Formula & Space group & Case & Functional & Remark & p-projected spin magnetization within the atom's PAW sphere [electrons] \\
\hline
monoclinic zirconia & - & Ag$_{Zr}$ center, charge -2, spin 1/2, about C1 symmetry, nucleus: O with 2 Zr at 1.99 to 2.08 Å and 1 Ag at 2.07 Å, 2.07 Å from the atom with the most spin & HSE06 & - & 0.110 \\
HfO2 & Pca21 & C on O's site next to Zr on Hf's site, charge -1, spin 1/2, on the O site with 4 Hf at a mean 2.18 Å, about C1 symmetry, nucleus: O with 3 Hf at 2.08 to 2.12 Å, 4.26 Å from the atom with the most spin & HSE06 & this charge is never the stable one; the electron may be partly the host's own & 0.014 \\
α-quartz silica & - & S$_{O}$-Zr$_{Si}$ pair, charge -1, spin 1/2, about C1 symmetry, nucleus: O with 2 Si at 1.61 to 1.62 Å, 3.49 Å from the atom with the most spin & HSE06 & - & 0.003 \\
α-alumina & - & Hg$_{Al}$ center, charge +2, spin 1/2, about C1 symmetry, nucleus: O with 3 Al at 1.89 to 2.02 Å and 1 Hg at 2.00 Å, 2.82 Å from the atom with the most spin & HSE06 & - & 0.034 \\
rutile SnO2 & P42/mnm & Rh on Sn's site, charge 0, spin 1/2, about D2h symmetry, nucleus: O with 1 Rh at 1.97 Å and 2 Sn at 2.10 Å, 1.97 Å from the atom with the most spin, mean of 2 alike & HSE06 & - & 0.077 \\